{"compound": "W2Mo intermetallic", "space_group": "P-3m1, #164", "system": "(10-10) facet, 7.7 Å film", "method": "SevenNet-0 (machine-learned potential)", "surface energy [J/m²]": 4.42}
{"compound": "tin copper oxide (SnCuO2)", "space_group": "Cm, #8", "system": "nanosheet, 1 layer", "method": "DFT (LDA)", "cleavage energy [J/m²]": 0.41}
{"compound": "Zr2Ti2CN3", "space_group": "R3m", "system": "neutral N vacancy (next to 3 Ti and 3 Zr), 32-atom cell, from the pure elements", "method": "DFT (PBEsol)", "defect formation energy [eV]": 3.03}
{"compound": "silver sulfide (Ag2S)", "space_group": "Pn-3m, #224", "lab value": "Ag2S (α, monoclinic, P21/c): density = 7.23 g/cm³", "method": "DFT (PBEsol)", "length of lattice vector a [Å]": 5.328, "ρ_calc [g cm⁻³]": 5.441, "⟨d_NN⟩ [Å]": 2.307, "average distance from S to its 4 nearest neighbors [Å]": 2.307}
{"compound": "tantalum niobium nitride (TaNbN2)", "space_group": "Amm2, #38", "system": "(100) facet, 13.3 Å film", "method": "PW91", "remark": "doubtful: it includes the strain energy of another functional's geometry", "surface energy [J/m²]": 2.97}
{"compound": "Ge1 Mg2 S8 Si1 Zn2", "space_group": "C2/m, #12", "method": "DFT (r2SCAN)", "volume [Å^3/atom]": 19.2}
{"compound": "beta-La", "system": "(311) facet, 10.8 Å film", "method": "RPBE", "remark": "doubtful: it includes the strain energy of another functional's geometry", "surface energy [J/m²]": 0.70}
{"compound": "BaSrTi2O6", "space_group": "I4mm", "system": "neutral O vacancy (5-fold site), 30-atom cell", "method": "DFT (PBEsol)", "average outward displacement of the defect's nearest neighbors [Å]": 0.100, "largest displacement of a host atom [Å]": 0.212}
{"compound": "ZrN", "space_group": "P63/mmc", "system": "Hf substituting for Zr, 12.5% Hf", "method": "DFT (r2SCAN)", "length of lattice vector a [Å]": 3.180, "cell parameter along the c axis [Å]": 5.480, "average distance from the dopant site to its 6 nearest neighbors [Å]": 2.266, "change in average atomic volume [%]": -0.610}
{"compound": "Cr2In intermetallic", "space_group": "I4/mmm, #139", "system": "(110) facet, 4.3 Å film", "method": "SevenNet-l3i5 (machine-learned potential)", "surface energy [J/m²]": 1.78}
{"compound": "MgAg intermetallic", "space_group": "R-3m, #166", "method": "PET-OMAD-S (machine-learned potential)", "elastic stiffness coefficient c44 [GPa]": 24.40, "ν_H": 0.335, "speed of sound (longitudinal, polycrystalline) [km/s]": 3.929, "polycrystalline transverse sound velocity [km/s]": 1.956, "Debye temperature derived from elastic moduli [K]": 248.8}
{"compound": "Mo2STe3", "space_group": "P3m1", "system": "neutral Mo vacancy (next to 3 S and 3 Te), 24-atom cell", "method": "DFT (PBE)", "calculated HOMO-LUMO gap [eV]": 0.000}